When one Ag atom on free-standing pristine monolayer 1T-SnS2 (at the transition state for passing through) is calculated with r²SCAN+rVV10 (remark: the spin state depends on the k-mesh), the Hirshfeld moment on Ag is 0.01 μ_B and the total magnetisation is 1 μ_B. We ran r²SCAN+rVV10 on single Ag atom on freestanding 1T-HfSe2 monolayer with two Se vacancies at nearest sites on opposite faces (at the top of the penetration barrier) (remark: the spin state depends on the k-mesh) and found that its Hirshfeld moment on Ag is 0.01 μ_B and its total magnetisation is 1 μ_B.